{"compound": "SrAgI2Br", "space_group": "C2, no. 5", "system": "in the BaAgI2Br lattice", "method": "DD-RSH-CAM", "calculated electronic band gap [eV]": 4.65}